clean Cu(111), reaction Hf(NMe2)4 → C8H23HfN4* + H* (by C-H scission; Hf(NMe2)4 = tetrakis(dimethylamido)hafnium) at a full inhibitor layer of CF3COOH (bound by CF3COOH → C2O2F3* + ½ H2; 6.1 per nm²), lateral cell area: 1.48 nm²; r2SCAN+rVV10 (remark: not checked against measurements; a higher saddle may lie on the way; a surface atom is drawn up, over an unknown barrier; an unconfirmed saddle; the adsorbed precursor is ionized, so this holds only at about one per cell; the inhibitors move aside, over an unknown barrier); activation barrier relative to the adsorbed state: 3.25 eV
freestanding Ga2O3 membrane with (-201) faces and 6 cation layers, taken from the β polymorph (C2/m), indexing cell 12.2 × 3.0 × 5.8 Å, surface cell 2×1, NH3 coverage per face: 2 per 45 Å²; r2SCAN+rVV10 (remark: not checked against measurements); relative change in interlayer spacing from the bulk value for cation layers 1 and 2 (layer 1 at the surface, mean of the two faces): -3.7 %; relative change in interlayer spacing from the bulk value for cation layers 2 and 3 (layer 1 at the surface, mean of the two faces): 1.2 %; relative change in interlayer spacing from the bulk value for cation layers 3 and 4 (layer 1 at the surface, mean of the two faces): -0.2 %
third intermediate in the aqueous cleavage of the Si-O bond of Si(OH)F2-OSiH3 (a cluster model of SiO2) by HF2⁻, 6 further explicit waters, etchant at 1 mol/L, associative path; at this point: adduct; B3LYP-D4/C-PCM; length of the Si–O bond to the leaving group: 1.916 Å
the gas-phase reaction Hf(NiPr2)4 → Hf(NiPr2)3 + NiPr2; ωB97M-V//PBE0-D3(BJ) (remark: not checked against measurements; the functionals disagree widely); BDE at 298 K: 370.2 kJ mol⁻¹; free energy change ΔG for the reaction at 298 K, 1 bar: 298 kJ mol⁻¹; free energy change ΔG for the reaction at 500 K, 1 bar: 250 kJ mol⁻¹; free energy change ΔG for the reaction at 700 K, 1 bar: 203 kJ mol⁻¹
amorphous solid Rh65B35, prepared by the melt-quenching technique; PBEsol (remark: not fully relaxed; a learned potential made the glass); d_min(B–B): 1.81 Å; d_min(B–Rh): 1.99 Å; d_min(Rh–Rh): 2.47 Å
a-InGaZnO4 obtained at a quenching rate of 270 K ps⁻¹, O atom (bonded to 3 In and 1 Ga; to 2 In and 1 Ga without the defect; 2.85 Å from the defect) at an O vacancy holding two H (charge 0; as two H on metals; the missing O was bonded to 1 In, 1 Ga and 2 Zn; nearest metals Ga at 1.9 Å, Zn at 2.1 Å, Zn at 3.1 Å, In at 3.3 Å and In at 3.4 Å); r2SCAN (remark: not checked against measurements; a learned potential made the glass; includes a lasting rearrangement of the glass; with the core hole its sign may differ); ΔE_B(O 1s, initial state) with respect to the pristine-film O average: -0.21 eV; change in the atom's initial-state O 1s binding energy on introducing the defect: -0.18 eV
H abstraction from CH3CH2OH* to give CH3CHOH* and H* on Ru(0001) bearing 1.3 PhEt per nm², 1.59 nm² cell, PhEt: ethylbenzene; r2SCAN+rVV10//rev-vdW-DF2 (remark: the same calculation in rev-vdW-DF2 missed its lab check on clean surfaces' barriers; any barrier to entering the layer is left out); transition-state level on the energy profile, with the gas-phase reactant as zero: -0.08 eV
clean TiN(100), tricarbonyl(trimethylenemethane)ruthenium adsorbed on a full inhibitor layer of trichloro(propyl)silane (bound by Si(nPr)Cl3 → SiC3H7Cl2* + Cl*; 1.7 per nm²), less one molecule per cell,, lateral cell area: 1.78 nm²; optB88-vdW//r2SCAN+rVV10 (remark: not checked against measurements; its electronic state is in doubt); non-dissociative adsorption energy (negative if bound): -1.31 eV
exchange reaction MoO2F2(g) + SiH2Cl2(g) → MoO2ClF(g) + SiH2ClF(g); ωB97X-D3(BJ); activation entropy at 298 K and 1 bar relative to the separated reactants on the singlet surface: -170.7 J/(mol K); zero-point vibrational energy contribution to the enthalpy of activation from separated reactants along the singlet path: 3.5 kJ mol⁻¹
aqueous cleavage of the Si-O bond of Si(CH=CH2)(OH)2-OSiH3 (a cluster model of a low-k film or a silane's monolayer) by F⁻, associative attack at 1 molar etchant, with 3 more water molecules included explicitly; PBE0-D3(BJ)/SMD//B3LYP-D4 (remark: this method missed its lab check); largest free energy barrier at 25 °C measured from the reactants or any preceding minimum: 61.3 kJ mol⁻¹; log10 of the Eyring rate constant per bond (s⁻¹) at 25 °C and 1 M etchant: 2.1
WBr* → W* + Br* on W(110); harmonic transition-state theory on RPBE//rev-vdW-DF2; log10 of the forward rate constant in s⁻¹ at 200 °C: 6.7; log10 of the forward rate constant in s⁻¹ at 300 °C: 7.7; log10 of the forward rate constant in s⁻¹ at 400 °C: 8.4; log₁₀(k_−1/s⁻¹), reverse step, per site with θ = 1 for each reacting adsorbate, T = 300 °C: 9.2
GaN, Ga-site Na, charge 0, spin 1, about Cs symmetry, nucleus: Ga with 4 N at 1.93 to 1.94 Å, 1.94 Å from the atom with the most spin, mean of 2 alike, the higher in isotropic coupling's size of 2 such; HSE06; C_Q(⁶⁹Ga): 14.4 MHz; quadrupole asymmetry parameter: 0.37; local spin population from Voronoi analysis: -0.007 electrons; N_s↑ − N_s↓ in the atom's PAW sphere: -0.006 electrons; net p-electron spin within the atom's projector augmented-wave sphere: -0.011 electrons; d-orbital spin population in the atom's PAW sphere: 0.009 electrons